According to rev-vdW-DF2, the acac-release step SiHOC(CH3)(CHC(CH3)(O))* ⟶ acac* + SiH* at the Rh(100) surface (acac: acetylacetonate) (remark: the barrier may be too low, as DFT didn't follow the whole path) has an O-Si bond length in the transition state (breaking bond) of 2.29 Å, an absolute value of the transition-state imaginary frequency, frozen slab of 69 1/cm, a net Bader charge on the adsorbate in the activated complex of 0.08 e and a ΔZPE‡ (forward) of 0.00 eV.
According to rev-vdW-DF2, SiCl2OH(a) → SiCl2(a) + OH(a) at the Si-terminated Mo5Si3(110) surface has an O-Si bond length in the transition state (breaking bond) of 2.45 Å, an absolute value of the transition-state imaginary frequency, frozen slab of 150 1/cm, a net Bader charge on the adsorbate in the activated complex of -0.79 e and a ΔZPE‡ (forward) of -0.03 eV.